DD-PBE0 on HSE06 geometries predicts that the Ge–Nb complex (Ge_Zr–Nb_Zr) in monoclinic zirconium dioxide (P21/c) (charge 0, spin 1/2, about C1 symmetry, nucleus: Nb with 7 O at 1.94 to 2.30 Å, part of the defect, 3.88 Å from the atom with the most spin) (remark: not checked against measurements; this charge is never the stable one) has a CQ(⁹³Nb) of -75.2 MHz.
hybrid DFT (HSE06) gives the Ca–Nb complex (Ca_Hf–Nb_Hf) in monoclinic hafnia (P21/c) (charge -2, spin 1/2, about C1 symmetry, nucleus: Nb with 7 O at 1.95 to 2.27 Å, part of the defect and with the most spin) (remark: not checked against measurements) a CQ(⁹³Nb) of -112 MHz and an electric field gradient asymmetry parameter of 0.69.